- CdZn3SeSTe2 (Cm, no. 8): LDA V/N 25.3 Å³ per atom
- AuAg2Sn (Pmm2), +1.6% biaxial strain in the (010) plane: PET-OMAD-S (machine-learned potential) V/N 19.0 Å³ per atom